clean Ge(111)-2×2 adatom surface, reaction Ga(C2H5)3(g) → Ga(C2H5)2* + C2H5* (dissociative adsorption; Ga(C2H5)2 goes to the Ge rest atom and C2H5 to the Ge adatom) at an adatom and the nearest rest atom (bare Ge and bare Ge), A = 1.66 nm² per surface cell
functional: rev-vdW-DF2//r²SCAN+rVV10
remark: r2SCAN+rVV10 missed its lab check on barriers
activation barrier (from the adsorbed state): 0.45 eV
transition-state energy (relative to the separated reactants): -0.58 eV
reverse barrier: 0.80 eV
overall barrier (largest rise from any state to a later one): 0.45 eV

clean InP(110) surface, reaction Bi(CH3)3(g) → Bi(CH3)2* + CH3* (dissociative adsorption; Bi(CH3)2 goes to the P atom and CH3 to the In atom) at two bonded surface atoms (bare In and bare P), in-plane supercell area of 1.47 nm²
functional: RPBE//r²SCAN+rVV10
remark: r2SCAN+rVV10 missed its lab check on barriers
activation barrier (from the adsorbed state): 1.25 eV
transition-state energy (relative to the separated reactants): 1.26 eV
reverse barrier: 1.59 eV

NH2/NH-terminated β-Si3N4(0001) (6.0 NH2/nm², 6.0 NH/nm²), etch step (*N)Si(OH)3 + H2O(g) + H2O(g) → *NH + H2O(g) + Si(OH)4(g) (H2O breaking the last Si-N back bond, with a second H2O as the proton's relay; once the site has reacted with 2 H2O), simulation cell of 1.50 nm²
functional: RPBE//r²SCAN+rVV10
remark: r2SCAN+rVV10 missed its lab check on barriers
activation barrier (from the adsorbed state): 1.97 eV
transition-state energy (relative to the separated reactants): 1.47 eV
reverse barrier (from the adsorbed products): 2.53 eV

α-cristobalite SiO2(101) with 4.9 Q3 silanols (single Si-OH) per nm², reaction O-Mn(EtCp)* + H2O → O-Mn(OH)* + EtCpH (co-reactant's ligand exchange; following O-H* + Mn(EtCp)2 → O-Mn(EtCp)* + EtCpH; the grafted Mn is bonded to one O and one OH of the surface), A = 1.63 nm² per surface cell
functional: rev-vdW-DF2//r²SCAN+rVV10
remark: r2SCAN+rVV10 missed its lab check on barriers
activation barrier (from the adsorbed state): 0.59 eV
transition-state energy (relative to the separated reactants): -0.05 eV
reverse barrier (from the adsorbed products): 0.57 eV
overall barrier (largest rise from any state to a later one, desorption included): 0.70 eV

otherwise H-covered diamond(001)-2×1, reaction C2H2(g) → C2H2* (addition to dangling bonds; one C atom bonds to the bare site) at a bare C atom, a neighbouring C bears H, 1.01 nm² cell
functional: r²SCAN+rVV10
remark: this method missed its lab check on barriers
activation barrier (from the adsorbed state): 0.22 eV
transition-state energy (relative to the separated reactants): -0.01 eV
reverse barrier: 1.49 eV

uncovered Co(0001) surface, reaction SiH2* → SiH* + H* (further dissociation; following SiH4 → SiH3* + H* and then SiH3* → SiH2* + H*; the grafted Si is bonded to three Co of the surface), A = 0.84 nm² per surface cell
functional: RPBE//r²SCAN+rVV10
remark: not checked against measurements
activation barrier: 0.02 eV
reverse barrier: 0.19 eV

otherwise hydrogen-terminated Si(001) 2x1 surface, reaction GeH3SiH3(g) → GeH3* + SiH3* (dissociative adsorption) at neighbouring atoms of two dimers in one row (bare Si and bare Si), A = 2.36 nm² per surface cell
functional: HSE06-D3(BJ)//r²SCAN+rVV10
remark: r2SCAN+rVV10 missed its lab check on barriers
activation barrier (from the adsorbed state): 0.23 eV
transition-state energy (relative to the separated reactants): -0.40 eV
overall barrier (largest rise from any state to a later one): 0.23 eV

Ta2O5 glass, reaction Ta-O + CH3OH → Ta-OCH3 + H-O of one molecule with one Ta-O bond, one representative bond, d(Ta–O) = 2.11 Å, forming ∠Ta–O–Ta = 104° and 127°, attacked Ta bound to 6 O, leaving O to 3 Ta
functional: r²SCAN on r²SCAN+rVV10 geometries
remark: barely checked against measurements; a learned potential made the glass; other bonds change too; probably about 0.2 eV too low, to judge by coupled cluster on molecules; the search is unsure in glasses with a metal; the attacked bond doesn't fully break
activation barrier (from the molecule's lowest state beside the bond): 0.74 eV

monolayer MoS2, with one top S in 16 missing, etch step PF3(g) → F (on 2 Mo) + PF2 (near the surface, with no covalent bond to it) (PF3 breaking its P-F bond), 1.40 nm² cell
functional: rev-vdW-DF2//r²SCAN+rVV10
remark: not checked against measurements; its electronic state is in doubt
activation barrier (from the adsorbed state): 1.33 eV
transition-state energy (relative to the separated reactants): 1.10 eV
reverse barrier: 0.02 eV
overall barrier (largest rise from any state to a later one): 1.33 eV

otherwise clean Si0.5Ge0.5(001)-(2×1) strained to the Si lattice constant (−2.0%), reaction SiHCl2* → SiHCl* + Cl* (decomposition of an adsorbed fragment; the group's Cl moves to a surface Si atom that is three or more bonds from its site, and its Si atom bonds to a surface Si atom that is two bonds from its site) at the two atoms of one dimer (Si-SiHCl2 and Si-H), A = 2.36 nm² per surface cell
functional: rev-vdW-DF2//r²SCAN+rVV10
remark: r2SCAN+rVV10 missed its lab check on barriers; a state with two lone dangling bonds may have a lower, spin-polarized form; one random arrangement of the alloy
activation barrier: 0.59 eV
reverse barrier: 0.88 eV

hydroxylated bixbyite Y2O3(111) surface with a bridging OH density of 3.1 nm⁻², reaction O-H* + YCp3 → O-Y(C5H5)2* + CpH (first ligand exchange), A = 1.94 nm² per surface cell
functional: r²SCAN+rVV10
remark: this method missed its lab check on barriers; a higher saddle may lie on the way
activation barrier (from the adsorbed state): 0.80 eV
transition-state energy (relative to the separated reactants): -0.80 eV
reverse barrier (from the adsorbed products): 0.38 eV
overall barrier (largest rise from any state to a later one, desorption included): 0.88 eV

hydroxylated α-Al2O3(0001) surface with 15.3 nm⁻² of bridging OH, reaction O-H* + O-Ta(NMe2)4* → (O)2Ta(NMe2)3* + HNMe2 (later ligand exchange; following O-H* + Ta(NMe2)5 → O-Ta(NMe2)4* + HNMe2; the grafted Ta is bonded to one O of the surface), in-plane supercell area of 1.37 nm²
functional: RPBE//r²SCAN+rVV10
remark: r2SCAN+rVV10 missed its lab check on barriers; a lower path may exist
activation barrier: 0.97 eV
reverse barrier (from the adsorbed products): 1.75 eV

La2Si2O7 glass, reaction Si-O + HBr → Si-Br + H-O of one molecule with one Si-O bond, at the bond site of the lowest-energy saddle point identified
functional: r²SCAN+rVV10
remark: barely checked against measurements; a learned potential made the glass; probably about 0.2 eV too low, to judge by coupled cluster on molecules; the search is unsure in glasses with a metal; the molecule may have easier ways to react; counts from a state in which the molecule or bond has already parted; the molecule is no longer intact at the start
activation barrier (from the molecule's lowest state beside the bond): 0.45 eV

AlN(0001) with 0.75 ML OH and 0.25 ML H2O on the top-layer Al sites, etch step *Al + *OH + HBr(g) → *Al-Br + H2O(g) (HBr turning OH into H2O), simulation cell of 1.00 nm²
functional: RPBE//r²SCAN+rVV10
remark: not checked against measurements; a higher saddle may lie on the way; other bonds change too; the polar slab has an unscreened field; the saddle covers only a later part of the step; the saddle may be that of another motion; the surface is metastable, as it has a lower form
activation barrier (from the start of the path): 0.57 eV
transition-state energy (relative to the separated reactants): 0.30 eV

fluorinated β-Ga2O3(010), with 11.6 F per nm², ligand transfer F* + PCl3 → Cl* + PFCl2, which hands Cl to a top Ga atom (originally bonded to 3 F and 2 O), 1.37 nm² cell
functional: r²SCAN+rVV10
remark: this method missed its lab check on barriers; the surface is metastable, as it has a lower form
activation barrier (from the adsorbed state): 0.57 eV
transition-state energy (relative to the separated reactants): -0.29 eV
reverse barrier (from the adsorbed products): 0.87 eV

ScF3(100) slab at its fivefold-coordinated site, ligand transfer F* + Al(CH3)3 → CH3* + AlF(CH3)2, which hands CH3 to a top Sc atom (originally bonded to 5 F; already with 1 CH3 in place of as many F), surface area of 1.62 nm² per cell
functional: rev-vdW-DF2//r²SCAN+rVV10
remark: r2SCAN+rVV10 missed its lab check on barriers; a higher saddle may lie on the way; a lower path may exist; the barrier may be largely the molecule's release from another site; the saddle may be that of another motion
activation barrier (from the adsorbed state): 1.33 eV
transition-state energy (relative to the separated reactants): -0.16 eV
reverse barrier (from the adsorbed products): 0.39 eV
overall barrier (largest rise from any state to a later one, desorption included): 2.79 eV

hydroxylated monoclinic HfO2(-111), with 2.3 terminal OH and 2.3 bridging OH per nm², reaction O-H* + GeCl4 → O-GeCl3* + HCl (first ligand exchange), 1.31 nm² cell
functional: HSE06-D3(BJ)//r²SCAN+rVV10
remark: r2SCAN+rVV10 missed its lab check on barriers; other bonds change too; the saddle may be that of another motion
activation barrier (from an intermediate): 1.22 eV
transition-state energy (relative to the separated reactants): -1.02 eV
reverse barrier (from an intermediate): 0.79 eV

bare Ni(111), reaction AlMe3 → AlMe2* + Me* (dissociative adsorption), 0.83 nm² cell
functional: rev-vdW-DF2//r²SCAN+rVV10
remark: r2SCAN+rVV10 missed its lab check on barriers; a lower path may exist
activation barrier (from the adsorbed state): 0.01 eV
transition-state energy (relative to the separated reactants): -1.43 eV
reverse barrier: 0.37 eV

unmodified β-Mo2N(001) surface, etch step *NH + HBr(g) → Br (on 3 Mo) + *NH-H (HBr splitting its H-Br bond; once the site has reacted with 1 HBr), surface area of 1.44 nm² per cell
functional: r²SCAN+rVV10
remark: not checked against measurements; a barrierless path may exist; a higher saddle may lie on the way; a lower path may exist; r2SCAN+rVV10's magnetism here may be an artefact; the saddle covers only a later part of the step; the surface is metastable, as it has a lower form
activation barrier (from the start of the path): 1.45 eV
transition-state energy (relative to the separated reactants): -1.53 eV

otherwise bare GaP(110) surface, reaction CH3* → CH2* + H* (decomposition of an adsorbed fragment; the group's H moves to a surface P atom that is three or more bonds from its site, and its C atom bonds to a surface Ga atom that is two bonds from its site) at two bonded surface atoms (Ga-CH3 and P-H), in-plane supercell area of 1.25 nm²
functional: rev-vdW-DF2//r²SCAN+rVV10
remark: r2SCAN+rVV10 missed its lab check on barriers
activation barrier: 2.80 eV
reverse barrier: 0.79 eV

Ru(10-10) + 6.5 Cl nm⁻² (terrace), etch step *RuO3 + *Cl → RuO3Cl(g) (the Ru is an adatom, and takes Cl from the terrace), surface area of 0.92 nm² per cell
functional: rev-vdW-DF2//r²SCAN+rVV10
remark: not checked against measurements; a higher saddle may lie on the way; its electronic state is in doubt; r2SCAN+rVV10's magnetism here may be an artefact
activation barrier: 0.39 eV
reverse barrier (from the adsorbed products): 0.91 eV

α-AlF3(01-12) with an added AlF3 monomer, ligand transfer F* + SiI(CH3)3 → I* + SiF(CH3)3, which hands I to the added Al atom (originally bonded to 5 F), surface area of 1.92 nm² per cell
functional: RPBE//r²SCAN+rVV10
remark: r2SCAN+rVV10 missed its lab check on barriers; a higher saddle may lie on the way; a lower path may exist; the barrier may be largely the molecule's release from another site
activation barrier (from the adsorbed state): 1.94 eV
transition-state energy (relative to the separated reactants): 1.97 eV
reverse barrier (from the adsorbed products): 1.67 eV